Simulation summary

Compound	Symmetry	Method	Remark	top zone-centre optical mode [cm-1]
Ca5In	C2/m	GGA-PBEsol	without LO-TO splitting	169
tetragonal BNi₄Si	P4/mmm, #123	MACE-MPA-0 (machine-learned potential)	without LO-TO splitting	430
tetragonal Ag₂CdS₄Si	I4̄2m, #121	GGA-PBEsol	without LO-TO splitting	498
monoclinic Mg₅SrTe₆	C2/m, #12	PET-MAD-S 1.6 (machine-learned potential)	without LO-TO splitting	268
tetragonal Ag₃HfTi	P4mm, #99	PET-OMat-S (machine-learned potential)	without LO-TO splitting	236
CaMgZnSi2	I-4m2	GGA-PBEsol	without LO-TO splitting	429
CoPd5Si3	I-4m2	PET-OMat-S (machine-learned potential)	without LO-TO splitting	361
Cu3Ta13	Amm2	EAM (force field)	without LO-TO splitting	184
orthorhombic AgAl₄Cu₂	Cmmm, #65	PET-OMat-S (machine-learned potential)	without LO-TO splitting	325
tetragonal CrFe₄V₅	P4/mmm, #123	r²SCAN	doubtful; without LO-TO splitting	300
PbCrS2	P4/nmm	PET-OMat-S (machine-learned potential)	without LO-TO splitting	363
monoclinic Cd₅Mg₂STe₆	Cm, #8	PET-OMAD-S (machine-learned potential)	without LO-TO splitting	324
cubic Br₆GeSr	Fm3̄m, #225	PBEsol+D3(BJ)-ATM	without LO-TO splitting	213
SrZnSi2O6	R-3	GGA-PBEsol	without LO-TO splitting	767
orthorhombic Au₇PtZr	Imm2, #44	EAM (force field)	without LO-TO splitting	156
rhombohedral BaNbP₂	R3̄m, #166	PET-MAD-S 1.6 (machine-learned potential)	without LO-TO splitting	345